formula & symmetry & case & theory & remark & magnetic moment [Bohr magnetons per atom] \\
\hline
MnAgNaTe₂ & Cm & - & HSE06 & - & 0.00 \\
NiCo₅Cr₂ & I4/mmm & - & r2SCAN+rVV10 & - & 1.39 \\
Ni₉Co₂Mn & P4/mmm & - & HSE03 & - & 1.25 \\
VSnTiS₆ & P3̄1c & - & rev-vdW-DF2 & - & 0.03 \\
Ni₂Pt₄CoMnFe₄ & P4mm & - & r2SCAN & - & 1.78 \\
V2OF5 & C2 & -3.6% biaxial strain in the (001) plane & BEEF-vdW & - & 0.38 \\
MoLi₂NaO₄ & I4̄ & - & r2SCAN & - & 0.12 \\
Cu₄Ni₃Co & R3m & - & PBEsol & - & 0.31 \\
BaYMn4P4 & P4/mmm & at 3 GPa & HSE06 & - & 1.68 \\
PtMn₂Ti & P4/mmm & ++−− spin pattern & MS-PBEl & - & 0.00 \\
CoBaC₂O₆ & R3̄m & (101̄0)-layered antiferromagnetic order & PBEsol+SOC & - & 0.00 \\
PbFeMn₂ & P4/mmm & - & PBEsol & doubtful & 2.00 \\
In₃ZnCo₈Mn₄ & Pm3̄m & biaxial ε∥ = +0.5%, (110) plane & r2SCAN & - & 1.46 \\
Pb₄Fe₄LaCa & P4/mmm & - & r2SCAN & - & 1.17 \\
Zn₂Mn₂N & P4/mmm & - & r2SCAN & doubtful: it relaxed to a cell whose proportions differ from the given one's by over 8% & 1.49 \\
Al₃Fe₅ & Cmmm & ε_[001] = +1.5%, uniaxial & BEEF-vdW & - & 0.96 \\
NiLi2CuO4 & P2/m & - & HSE06 & - & 0.37 \\
Pd₂PtMn₃ & P4/mmm & - & OFR2 & not the ground state & 2.22 \\
NiTiSrAs₂ & C2 & - & BEEF-vdW & - & 0.03 \\
NiTi₂F₉ & P3̄m1 & - & TM & - & 0.23 \\
CmPt₂ & Fd3̄m & - & rVV10 & - & 2.32 \\
Ni₇W & I4/mmm & in the WPd₇ lattice & r2SCAN & - & 0.34 \\
Fe₃Zn₂Ge & R3̄m & - & r2SCAN & - & 1.08 \\
PbNi₂Co & P4/mmm & - & PBEsol & - & 0.29 \\